Calculated properties

Crystal	Symmetry	System	measured	Method	Result
Cd₃Se₂Te	Pmm2, #25	-	-	DFT-PBEsol	softest optical mode frequency at q = 0 (negative if unstable) 26.90 cm^-1; isotropic average of the lattice thermal conductivity tensor at room temperature 3.958 W/mK; average lattice thermal conductivity of the isotopically pure crystal at room temperature 3.995 W/mK
ε-Cu₃Sn	Pmmn, #59	-3.6% biaxial strain in the (010) plane	-	DFT-r2SCAN	softest optical mode frequency at q = 0 (negative if unstable) 95.96 cm^-1
PbSnTe₂	R3m, #160	-2.4% uniaxial strain along [1-100]	-	DFT-HSE06	softest optical mode frequency at q = 0 (negative if unstable) 40.96 cm^-1
KInC2O6	R-3	-	-	vdW-DF2	softest optical mode frequency at q = 0 (negative if unstable) 112.0 cm^-1
CaF2-type nickel disilicide	-	-	-	vdW-DF2	softest optical mode frequency at q = 0 (negative if unstable) 258.6 cm^-1
Bi3InSe6	R3m	-	-	optB88-vdW	softest optical mode frequency at q = 0 (negative if unstable) 18.29 cm^-1
AlGaNP	P1, #1	+0.75% uniaxial strain along [100]	-	DFT-r2SCAN	softest optical mode frequency at q = 0 (negative if unstable) 112.8 cm^-1
KHSe	R3m, #160	-	-	MACE-MPA-0 (machine-learned potential)	softest optical mode frequency at q = 0 (negative if unstable) 99.43 cm^-1
CaO₃	Aea2, #41	+1.5% biaxial strain in the (001) plane	-	DFT-PBEsol	softest optical mode frequency at q = 0 (negative if unstable) 85.14 cm^-1; average electronic part of the relative permittivity 3.256; directionally averaged long-wavelength refractive index 1.805
Er₂BiN₂	I4/mmm, #139	-	-	SevenNet-l3i5 (machine-learned potential)	softest optical mode frequency at q = 0 (negative if unstable) 46.97 cm^-1
RaBaSe2	R-3m	on the lattice of RaSrSe2	-	PET-MAD-S 1.6 (machine-learned potential)	softest optical mode frequency at q = 0 (negative if unstable) 75.74 cm^-1
Ba2AlTaO6	Fm-3m	-	-	DFT (LDA)	softest optical mode frequency at q = 0 (negative if unstable) 140.6 cm^-1; average electronic part of the relative permittivity 4.698; directionally averaged long-wavelength refractive index 2.168; refractive index difference ne − no 0.000
Rb2SiP2	Ibam	-	-	DFT-r2SCAN	softest optical mode frequency at q = 0 (negative if unstable) 56.01 cm^-1; average electronic part of the relative permittivity 4.928; directionally averaged long-wavelength refractive index 2.220
Cu2ZnHfS4	I-42m	+1.6% biaxial strain in the (001) plane	-	DFT-r2SCAN	softest optical mode frequency at q = 0 (negative if unstable) 67.07 cm^-1; average electronic part of the relative permittivity 7.446; directionally averaged long-wavelength refractive index 2.729
TlMgScCl6	P312	-	-	DFT-r2SCAN	softest optical mode frequency at q = 0 (negative if unstable) 40.61 cm^-1; average electronic part of the relative permittivity 3.032; directionally averaged long-wavelength refractive index 1.741; refractive index difference ne − no -0.005
Ca2LaTaO6	R-3	-	-	DFT-r2SCAN	softest optical mode frequency at q = 0 (negative if unstable) 117.8 cm^-1; average electronic part of the relative permittivity 4.059; directionally averaged long-wavelength refractive index 2.015; refractive index difference ne − no -0.008
Zr₂MgIn	Pmmm, #47	-	-	PET-OMAD-S (machine-learned potential)	softest optical mode frequency at q = 0 (negative if unstable) 86.97 cm^-1
Rh3PtGa2	P2/m	+1% biaxial strain in the (001) plane	-	DFT-PBEsol	softest optical mode frequency at q = 0 (negative if unstable) 66.52 cm^-1
zinc silicon arsenide	Pna2₁, #33	-	ZnSiAs2 (I-42d): electronic permittivity = 10.308 (in the basal plane); ZnSiAs2 (chalcopyrite, I-42d): refractive index = 3.19 (at 10600 nm)	DFT-r2SCAN	softest optical mode frequency at q = 0 (negative if unstable) 64.58 cm^-1; average electronic part of the relative permittivity 10.66; directionally averaged long-wavelength refractive index 3.266
Cu3Au-type NbIr₃	-	+3% uniaxial strain along [111], other dimensions held	-	PET-OMAD-S (machine-learned potential)	softest optical mode frequency at q = 0 (negative if unstable) 114.0 cm^-1
magnesium acetylide	P4₂/mnm, #136	+1.6% biaxial strain in the (110) plane	-	DFT-r2SCAN	softest optical mode frequency at q = 0 (negative if unstable) -129.4 cm^-1; average electronic part of the relative permittivity 3.858; directionally averaged long-wavelength refractive index 1.964
Sc₃Hf₂AlRh₆	Immm, #71	-3.6% biaxial strain in the (010) plane	-	MACE-MPA-0 (machine-learned potential)	softest optical mode frequency at q = 0 (negative if unstable) 66.85 cm^-1
Hf₃S	R3̄c, #167	-	-	DFT-HSE06	softest optical mode frequency at q = 0 (negative if unstable) 60.20 cm^-1
ZrSn₂GeO₈	I4̄, #82	-	-	DFT-PBEsol	softest optical mode frequency at q = 0 (negative if unstable) 58.36 cm^-1; average electronic part of the relative permittivity 5.232; directionally averaged long-wavelength refractive index 2.287; refractive index difference ne − no -0.048